Calculated properties

* Mg<sub>2</sub>CdBr<sub>6</sub>·12H<sub>2</sub>O in R-3, no. 148: r2SCAN+rVV10 field gradient Vzz (Br) 10.9 ×10²¹ V/m², field gradient's asymmetry (Br) 0.40, quadrupole coupling size (Br) 81.4 MHz, highest NQR line (Br) 41.8 MHz
* Sc6Se5S in C2/m: r²SCAN field gradient Vzz (S) 0.12 ×10²¹ V/m², field gradient's asymmetry (S) 0.33, quadrupole coupling size (S) 0.204 MHz, highest NQR line (S) 0.104 MHz
* C15H15O2RuS in P-1: r2SCAN+rVV10 field gradient Vzz (Ru) 11.4 ×10²¹ V/m², field gradient's asymmetry (Ru) 0.88, quadrupole coupling size (Ru) 127 MHz, highest NQR line (Ru) 34.3 MHz, field gradient Vzz (S) 15.9 ×10²¹ V/m², field gradient's asymmetry (S) 0.53
* K<sub>2</sub>HoYSe<sub>4</sub> in P2/m, no. 10: r2SCAN+rVV10 field gradient Vzz (Y) 1.12 ×10²¹ V/m², field gradient's asymmetry (Y) 0.11
* CuSeO4 in Pnma: r²SCAN field gradient Vzz (Cu) -18.5 ×10²¹ V/m², field gradient's asymmetry (Cu) 0.36, quadrupole coupling size (Cu) 98.2 MHz, highest NQR line (Cu) 50.2 MHz, field gradient Vzz (Se) -5.87 ×10²¹ V/m², field gradient's asymmetry (Se) 0.15
* C12H18AgN5O3S in Pmn21: r2SCAN+rVV10 field gradient Vzz (Ag) 10.0 ×10²¹ V/m², field gradient's asymmetry (Ag) 0.80, field gradient Vzz (S) -1.79 ×10²¹ V/m², field gradient's asymmetry (S) 0.10, quadrupole coupling size (S) 3.00 MHz, highest NQR line (S) 1.50 MHz
* Sc<sub>2</sub>Ru<sub>3</sub>Si<sub>5</sub> in Ibam, no. 72: r²SCAN field gradient Vzz (Sc) 2.41 ×10²¹ V/m², field gradient's asymmetry (Sc) 0.01, quadrupole coupling size (Sc) 12.8 MHz, highest NQR line (Sc) 2.74 MHz
* Ra<sub>2</sub>Ag<sub>3</sub>CuSn<sub>2</sub>S<sub>8</sub> in P1, no. 1: r2SCAN+rVV10 field gradient Vzz (Cu) -7.90 ×10²¹ V/m², field gradient's asymmetry (Cu) 0.93, quadrupole coupling size (Cu) 42.0 MHz, highest NQR line (Cu) 23.8 MHz
* ScRu<sub>2</sub>Ga in P4/mmm, no. 123: r²SCAN field gradient Vzz (Sc) 0.58 ×10²¹ V/m², field gradient's asymmetry (Sc) 0.00, quadrupole coupling size (Sc) 3.08 MHz, highest NQR line (Sc) 0.661 MHz, field gradient Vzz (Ru) -3.87 ×10²¹ V/m², field gradient's asymmetry (Ru) 0.02
* Hf<sub>3</sub>Nb<sub>2</sub>B<sub>6</sub> in Cmmm, no. 65: r²SCAN field gradient Vzz (Nb) -4.78 ×10²¹ V/m², field gradient's asymmetry (Nb) 0.78, quadrupole coupling size (Nb) 36.9 MHz, highest NQR line (Nb) 5.84 MHz
* Na<sub>3</sub>Mn<sub>2</sub>Cl<sub>8</sub> in C2/m, no. 12: r2SCAN+U+rVV10 field gradient Vzz (Mn) -1.53 ×10²¹ V/m², field gradient's asymmetry (Mn) 0.60, quadrupole coupling size (Mn) 12.2 MHz, highest NQR line (Mn) 3.45 MHz
* Y4NiRh3 in Pmmm: r²SCAN field gradient Vzz (Ni) 0.35 ×10²¹ V/m², field gradient's asymmetry (Ni) 0.21, quadrupole coupling size (Ni) 1.39 MHz, highest NQR line (Ni) 0.699 MHz
* Tl<sub>4</sub>Y<sub>3</sub>NpTe<sub>8</sub> in R-3m, no. 166: r2SCAN+rVV10 field gradient Vzz (Y) -0.37 ×10²¹ V/m², field gradient's asymmetry (Y) 0.23
* K<sub>2</sub>Sn<sub>2</sub>Ge<sub>2</sub>O<sub>7</sub> in P-3m1, no. 164: r²SCAN field gradient Vzz (K) 0.64 ×10²¹ V/m², field gradient's asymmetry (K) 0.00, quadrupole coupling size (K) 0.937 MHz, highest NQR line (K) 0.469 MHz, field gradient Vzz (Sn) -25.8 ×10²¹ V/m², field gradient's asymmetry (Sn) 0.00
* La2MgSb4 in P-4m2: r2SCAN+rVV10 field gradient Vzz (La) 8.00 ×10²¹ V/m², field gradient's asymmetry (La) 0.50, quadrupole coupling size (La) 39.8 MHz, highest NQR line (La) 8.32 MHz, field gradient Vzz (Mg) -0.65 ×10²¹ V/m², field gradient's asymmetry (Mg) 0.00
* Pd5BiSe in P4/mmm: r²SCAN field gradient Vzz (Bi) 1.94 ×10²¹ V/m², field gradient's asymmetry (Bi) 0.00, quadrupole coupling size (Bi) 19.8 MHz, highest NQR line (Bi) 3.30 MHz, field gradient Vzz (Se) 8.48 ×10²¹ V/m², field gradient's asymmetry (Se) 0.00
* Rb<sub>6</sub>SnF<sub>12</sub> in R-3, no. 148: r²SCAN field gradient Vzz (Rb) -4.23 ×10²¹ V/m², field gradient's asymmetry (Rb) 0.68, quadrupole coupling size (Rb) 13.7 MHz, highest NQR line (Rb) 7.34 MHz, field gradient Vzz (Sn) 2.70 ×10²¹ V/m², field gradient's asymmetry (Sn) 0.00
* ScFe<sub>8</sub>Al<sub>3</sub> in P3m1, no. 156: r²SCAN field gradient Vzz (Sc) -0.45 ×10²¹ V/m², field gradient's asymmetry (Sc) 0.00, quadrupole coupling size (Sc) 2.38 MHz, highest NQR line (Sc) 0.510 MHz
* UBN in Cmcm, no. 63: r²SCAN field gradient Vzz (B) -0.16 ×10²¹ V/m², field gradient's asymmetry (B) 0.62, quadrupole coupling size (B) 0.161 MHz, highest NQR line (B) 0.086 MHz, field gradient Vzz (N) -0.93 ×10²¹ V/m², field gradient's asymmetry (N) 0.28
* Mn<sub>2</sub>Pd<sub>8</sub>S in Immm, no. 71: r²SCAN field gradient Vzz (Mn) -0.94 ×10²¹ V/m², field gradient's asymmetry (Mn) 0.17, quadrupole coupling size (Mn) 7.50 MHz, highest NQR line (Mn) 2.24 MHz, field gradient Vzz (S) -2.03 ×10²¹ V/m², field gradient's asymmetry (S) 0.11
* CaSnO3 in Pnma: r²SCAN field gradient Vzz (Ca) -2.70 ×10²¹ V/m², field gradient's asymmetry (Ca) 0.17, quadrupole coupling size (Ca) 2.66 MHz, highest NQR line (Ca) 0.569 MHz, field gradient Vzz (Sn) -1.63 ×10²¹ V/m², field gradient's asymmetry (Sn) 0.95
* Cs<sub>2</sub>AgSb in Cmcm, no. 63: r2SCAN+rVV10 field gradient Vzz (Sb) -10.3 ×10²¹ V/m², field gradient's asymmetry (Sb) 0.62, quadrupole coupling size (Sb) 135 MHz, highest NQR line (Sb) 38.2 MHz
* Ni<sub>2</sub>PtSi<sub>2</sub> in P4/mbm, no. 127: r²SCAN field gradient Vzz (Ni) -1.51 ×10²¹ V/m², field gradient's asymmetry (Ni) 0.91, quadrupole coupling size (Ni) 5.91 MHz, highest NQR line (Ni) 3.34 MHz, field gradient Vzz (Si) -1.80 ×10²¹ V/m², field gradient's asymmetry (Si) 1
* YbCoGe<sub>2</sub> in Cmcm, no. 63: r²SCAN field gradient Vzz (Co) -0.54 ×10²¹ V/m², field gradient's asymmetry (Co) 0.44, quadrupole coupling size (Co) 5.53 MHz, highest NQR line (Co) 1.16 MHz